compound	symmetry	functional	formation energy [eV atom⁻¹]
rhombohedral Al$_{3}$CuTa$_{2}$	R$\bar{3}$m, #166	mBEEF	-0.38